{"compound": "MnFeGa2Rh4O12", "space_group": "P1", "method": "r2SCAN+U", "net magnetic moment per magnetic atom with unconstrained spin directions [μ_B]": 0.50}
{"compound": "TaWO₅", "space_group": "No. 15", "method": "r2SCAN+U", "net magnetic moment per magnetic atom with unconstrained spin directions [μ_B]": 0.00}
{"compound": "MnO", "space_group": "Pm-3n", "method": "r2SCAN+U", "net magnetic moment per magnetic atom with unconstrained spin directions [μ_B]": 0.00}
{"compound": "Fe6InRh5O18", "space_group": "P3", "method": "r2SCAN+U", "net magnetic moment per magnetic atom with unconstrained spin directions [μ_B]": 0.00}
{"compound": "Hf₂MoO₆", "space_group": "No. 2", "method": "r2SCAN+U", "net magnetic moment per magnetic atom with unconstrained spin directions [μ_B]": 2.00}
{"compound": "FeVO₃", "space_group": "No. 12", "method": "DFT (r2SCAN)", "net magnetic moment per magnetic atom with unconstrained spin directions [μ_B]": 1.50}
{"compound": "MnScInAlO₆", "space_group": "No. 156", "method": "DFT (r2SCAN)", "net magnetic moment per magnetic atom with unconstrained spin directions [μ_B]": 0.00}
{"compound": "IrMoO₆", "space_group": "No. 148", "method": "r2SCAN+U", "net magnetic moment per magnetic atom with unconstrained spin directions [μ_B]": 0.00}